Computed values

formula, symmetry, method, result
SnGa2MgN4, No. 7, hybrid DFT (HSE06), "computed smallest direct band-gap energy Eg,dir 2.59 eV; computed E_gap with SO coupling 2.58 eV"
Mg2CaF6, No. 12, hybrid DFT (HSE06), "computed smallest direct band-gap energy Eg,dir 9.37 eV"
K2MgGeTe4, I-42m, hybrid DFT (HSE06), "computed smallest direct band-gap energy Eg,dir 1.43 eV"
BeSnP2, I-42d, hybrid DFT (HSE06), "computed smallest direct band-gap energy Eg,dir 1.76 eV"